1. amorphous Si37Se63: r2SCAN (remark: a learned potential made the glass) static relative permittivity 6.50
2. amorphous 60.6SiO2-21.2La2O3-18.2ZrO2 (mol%): r2SCAN (remark: a learned potential made the glass) static relative permittivity 14.0
3. amorphous 44.9B2O3-31.9SiO2-23.2GeO2 (mol%): r2SCAN (remark: a learned potential made the glass) static relative permittivity 3.77
4. amorphous Si52B24Y24 oxynitride with 20% N: r2SCAN (remark: a learned potential made the glass) static relative permittivity 8.29
5. amorphous Si71Al29 oxynitride with 70% N: r2SCAN (remark: a learned potential made the glass) static relative permittivity 8.01
6. amorphous 66.7SiO2-16.7B2O3-16.7K2O (mol%): r2SCAN (remark: a learned potential made the glass) static relative permittivity 5.28
7. amorphous 39ZnO-29SiO2-20WO3-12SnO2 (mol%): r2SCAN (remark: a learned potential made the glass) static relative permittivity 9.71
8. a-Si0.64B0.36O1.439N0.254: r2SCAN (remark: a learned potential made the glass) static relative permittivity 4.06